| Crystal | Symmetry | System | Functional | Remark | Result |
|---|---|---|---|---|---|
| mercuric bromide (HgBr2) | - | two-dimensional crystal | DFT (PBEsol) | - | theoretical band gap 2.20 eV |
| CrVSi2 | P21, No. 4 | - | DFT-LDA | - | density of states within about 0.2 eV of the Fermi level 0.760 states/eV per atom |
| SnSi5 | P3m1 | - | DFT (PBE) | - | lattice constant a 4.002 Å; lattice constant c 9.848 Å; density 3.151 g/cm³; mean distance to the nearest neighbour 2.401 Å; shortest distance from Sn to its first shell of neighbours 2.527 Å; longest distance from Sn to its first shell of neighbours 2.618 Å |
| Ca2TiSnO6 | P4/mmm | - | LAK | doubtful: it includes the strain energy of another functional's geometry | formation energy -2.91 eV/atom |